Simulation summary

With r2SCAN+rVV10, we obtain for monoclinic CH3NH3InI3 (space group Pm) an interband ε2 (0.5 eV) of 0.00, an interband ε2 (0.75 eV) of 0.00, an interband ε2 (1 eV) of 0.00, an interband ε2 (1.25 eV) of 0.00, an interband ε2 (1.5 eV) of 0.00 and an interband ε2 (2 eV) of 0.84.
Calculations on trigonal BiAlS2 (space group P3m1) with r2SCAN+rVV10 yield an interband ε2 (0.5 eV) of 0.00, an interband ε2 (0.75 eV) of 0.00, an interband ε2 (1 eV) of 0.00, an interband ε2 (1.25 eV) of 0.00, an interband ε2 (1.5 eV) of 0.04 and an interband ε2 (2 eV) of 4.7.
Calculations on tetragonal Sc2Ir5InSi2 (space group P4/mbm) with DFT-r2SCAN yield an interband ε2 (0.5 eV) of 60, an interband ε2 (0.75 eV) of 42, an interband ε2 (1 eV) of 27, an interband ε2 (1.25 eV) of 20, an interband ε2 (1.5 eV) of 16 and an interband ε2 (2 eV) of 13.
With DFT-r2SCAN, we obtain for tetragonal ThCu4Al8 (space group I4/mmm) an interband ε2 (0.5 eV) of 113, an interband ε2 (0.75 eV) of 96, an interband ε2 (1 eV) of 66, an interband ε2 (1.25 eV) of 49, an interband ε2 (1.5 eV) of 42 and an interband ε2 (2 eV) of 27.
With DFT-r2SCAN, we obtain for Y2Ru2Ir3B4 (space group Fmmm) an interband ε2 (0.5 eV) of 43, an interband ε2 (0.75 eV) of 44, an interband ε2 (1 eV) of 32, an interband ε2 (1.25 eV) of 26, an interband ε2 (1.5 eV) of 19 and an interband ε2 (2 eV) of 19.
With DFT-r2SCAN, we obtain for SmB2C2 (space group P4/mbm) an interband ε2 (0.5 eV) of 14, an interband ε2 (0.75 eV) of 13, an interband ε2 (1 eV) of 4.4, an interband ε2 (1.25 eV) of 2.1, an interband ε2 (1.5 eV) of 1.4 and an interband ε2 (2 eV) of 4.8.
With DFT-r2SCAN, we obtain for orthorhombic LuPt2Si (space group Pnma) an interband ε2 (3 eV) of 14 and an interband ε2 (5 eV) of 8.1.
With DFT-r2SCAN, we obtain for Ca2Ga3Al4Ge (space group P-4m2) an interband ε2 (0.5 eV) of 34, an interband ε2 (0.75 eV) of 18, an interband ε2 (1 eV) of 17, an interband ε2 (1.25 eV) of 18, an interband ε2 (1.5 eV) of 19 and an interband ε2 (2 eV) of 29.